First-principles data

Formula & Space group & System & Theory & Remark & Result \\
\hline
Ga$_{3}$NiLa & I4mm & - & DFT-HSE06 & - & formation energy -0.69 eV/atom \\
Cu2SbAsS8 & C2 & - & DFT (LDA) & - & formation energy 0.02 eV/atom \\
ordered Sc$_{0.5}$In$_{0.5}$N & Pmmn & under uniaxial strain of -3% in the [001] direction, other dimensions fixed & DFT-HSE06 & - & calculated band gap 3.01 eV \\
Pb$_{3}$S$_{2}$Se & Cmcm & - & r2SCAN0 & - & calculated smallest direct gap 2.543 eV \\
Nb$_{2}$Hf$_{2}$CN$_{3}$ & P$\bar{3}$m1 & - & HSE03 & - & density of states within about 0.2 eV of the Fermi level 0.257 states/eV per atom \\
HfSc$_{2}$S$_{4}$ & Cmmm & - & DFT-PBEsol & - & formation energy -1.92 eV/atom \\
Ru$_{2}$HfSc$_{2}$ & P$\bar{3}$m1 & - & DFT-HSE06 & without LO-TO splitting & highest zone-center phonon frequency 229 cm-1 \\
ZrCaO$_{3}$ & R$\bar{3}$c & - & LAK & - & calculated smallest direct gap 4.605 eV \\